Simulation summary

[vdW-DF-cx] AlGa₆Sb₇ (space group R3m): calculated band-gap energy = 0.00 eV